{"formula": "kesterite CZTS", "xc": "r²SCAN+rVV10", "electron effective mass m* [m_e]": 0.14}
{"formula": "Li3CuS2", "sg": "Ibam, orthorhombic", "xc": "r²SCAN+rVV10", "electron effective mass m* [m_e]": 0.38}
{"formula": "LaPS", "sg": "P2_1/m, monoclinic", "xc": "r²SCAN+rVV10", "electron effective mass m* [m_e]": 0.36}
{"formula": "GaSiS", "sg": "R-3m", "xc": "r²SCAN+rVV10", "electron effective mass m* [m_e]": 0.22}
{"formula": "ZnSnN2 (zinc tin nitride)", "sg": "Pmc2_1, orthorhombic", "xc": "r2SCAN meta-GGA", "electron effective mass m* [m_e]": 0.08}
{"formula": "Mg2CdAs2", "sg": "P-3m1, trigonal", "xc": "r²SCAN+rVV10", "electron effective mass m* [m_e]": 0.21}
{"formula": "RhPoBr", "sg": "C2/m, monoclinic", "xc": "r²SCAN+rVV10", "electron effective mass m* [m_e]": 0.38}
{"formula": "LiAlSeS", "sg": "Cc, monoclinic", "xc": "r2SCAN meta-GGA", "electron effective mass m* [m_e]": 0.42}
{"formula": "SrMgSi", "sg": "Pnma, orthorhombic", "xc": "r2SCAN meta-GGA", "electron effective mass m* [m_e]": 0.33}
{"formula": "Ba2TiPoO6", "sg": "Fm-3m, cubic", "xc": "r2SCAN meta-GGA", "electron effective mass m* [m_e]": 2.05}
{"formula": "NaAgBr2", "sg": "P4/mmm, tetragonal", "xc": "r²SCAN+rVV10", "electron effective mass m* [m_e]": 0.26}
{"formula": "AlSiS", "sg": "R-3m, rhombohedral", "xc": "r2SCAN meta-GGA", "electron effective mass m* [m_e]": 0.58}